First-principles data

Al1 In1 P2 (space group #115), C interstitial (Cᵢ) by r²SCAN -> nearest-neighbour C–P distance, charge state +2 1.75 Å, nearest-neighbour C–P distance, charge state +1 1.78 Å, nearest-neighbour C–P distance, charge state -1 1.78 Å